DFT results

Compound, Case, Functional, Remark, Result
CH₂CCH(a) → CHCCH(a) + H(a) on the Al-terminated (100) face of RuAl, -, optB88-vdW//rev-vdW-DF2, not checked against measurements, "energy change of the surface reaction, each species adsorbed on its own 0.48 eV"
Re(0001) with 8.6×10¹⁴ F/cm² on its terrace, "etch step *ReO3 + *F → ReO3F(g) (the Re is an adatom, and takes F from the terrace), surface area of 1.05 nm² per cell", RPBE//r2SCAN+rVV10, not checked against measurements; other bonds change too, "E_rxn to the isolated products 0.78 eV; energy of reaction to the adsorbed products, desorption energy not included -0.37 eV; E_des of the gaseous product 1.15 eV; negative of the adsorption energy of the gaseous product in its most stable adsorbed form found 0.93 eV"
reaction Ni(dmap)2* → Ni(dmap)* + dmap* on Al/Ni-terminated NiAl(110), dmap: 1-dimethylamino-2-propoxide, r2SCAN+rVV10//rev-vdW-DF2, this method puts whole depositions too far uphill, "energy change of the surface reaction, each species adsorbed on its own -0.97 eV"
SiHCH₃(a) → SiCH₃(a) + H(a) on the Si-terminated (110) face of Mo₃Si, -, optB88-vdW//rev-vdW-DF2, not checked against measurements, "energy change of the surface reaction, each species adsorbed on its own 0.31 eV"
reaction MoF6* + Si* → MoF5* + SiF* on Si-terminated hexagonal MoSi2(10-11), -, RPBE//rev-vdW-DF2, this method puts whole depositions too far uphill; the surface itself rearranges, "energy change of the surface reaction, each species adsorbed on its own -0.62 eV"
bare Cu(111), "reaction Hf(NEtMe)4 → C12H31HfN4* + H* (by C-H scission; Hf(NEtMe)4 = tetrakis(ethylmethylamido)hafnium) at a full inhibitor layer of ethanol (bound by EtOH → C2H5O* + ½ H2; 4.7 per nm²), less one molecule per cell,, 1.48 nm² cell", r2SCAN+rVV10, "not checked against measurements; a product has no bond to the surface, and might desorb", energy change of reaction from isolated reactants to adsorbed products 0.08 eV
amorphous SiOₓ with x = 1.75 (modelled as Si40O70), "reaction Si-Si + HF → Si-F + H-Si of one molecule with one Si-Si bond, at one 2.29 Å bond picked for a low transition state, with the attacked Si bonded to 3 O and 1 Si, and the leaving Si to 3 O and 1 Si at angles of 100°, 109° and 120° to the bond", PBE0-D3(BJ) on r2SCAN+rVV10 geometries, the same calculation in r2SCAN+rVV10 missed its lab check on reaction energies; the glass is a bond-switching model, "reaction energy ΔE referenced to the isolated molecule and the bare glass, negative if favorable -0.95 eV"
hydroxylated anatase TiO₂(001) with 4.7×10¹⁴ cm⁻² terminal OH groups, "reaction O-H* + SiMe3(NMe2) → O-SiMe3* + HNMe2 (first ligand exchange), A = 1.28 nm² per surface cell", RPBE//r2SCAN+rVV10, not checked against measurements, reaction energy from separated reactants to separated products -0.67 eV; reaction energy excluding product desorption (separated reactants to adsorbed products) -0.57 eV; product desorption energy -0.10 eV
the reaction Sc(acac)* → Sc* + acac* on Sc/Si-terminated ScSi(010) (axes c < a < b), acac: acetylacetonate, rev-vdW-DF2, this method puts whole depositions too far uphill; the program warned about an electronic state, "energy change of the surface reaction, each species adsorbed on its own 2.23 eV"
CH₃CCH(a) → CH₂CCH(a) + H(a) on the Si-terminated (101̄2) face of TaSi₂, -, r2SCAN+rVV10//rev-vdW-DF2, not checked against measurements; the surface itself rearranges, "energy change of the surface reaction, each species adsorbed on its own 0.09 eV"
"H abstraction from adsorbed AlH₃(N(CH₃)₃), giving AlH₂(N(CH₃)₃)* + H*, on Co(0001)", -, rev-vdW-DF2, this method puts whole depositions too far uphill, "energy change of the surface reaction, each species adsorbed on its own -0.14 eV"
CHC* → C2* + H* on Ir(111), -, rev-vdW-DF2, not checked against measurements, "energy change of the surface reaction, each species adsorbed on its own 0.69 eV"
the reaction Rh(cod)* + O* → Rh(cyclo[CH2CH2CHCHCH2CHCHCH])* + OH* on Rh(111), "cod: 1,5-cyclooctadiene", optB88-vdW//rev-vdW-DF2, this method puts whole depositions too far uphill, "energy change of the surface reaction, each species adsorbed on its own 0.44 eV"
otherwise clean GaN(10-10), "reaction H* + H* → H2(g) (recombinative desorption) at two bonded surface atoms (Ga-H and N-H), 1.32 nm² cell", ωB97M-V//r2SCAN+rVV10, not checked against measurements, "reaction energy ΔE_r to the isolated products 2.03 eV; E_rxn, adsorbed final state, no desorption 1.85 eV; product desorption energy 0.18 eV"
"hydroxylated ZrO₂(1̄11) in the monoclinic phase, with 4.5 bridging OH/nm²", "reaction BuPO3H2 → O2P(OH)Bu* + H* (by O-H scission; BuPO3H2 = butylphosphonic acid), A = 1.33 nm² per cell", r2SCAN+rVV10, not checked against measurements; the product is barely a minimum, energy change of reaction from isolated reactants to adsorbed products -2.47 eV
*CH₂NH₂ → *CH₂NH + *H on C54-TiSi₂(111) (Si-terminated), -, rev-vdW-DF2, not checked against measurements, "energy change of the surface reaction, each species adsorbed on its own -0.29 eV"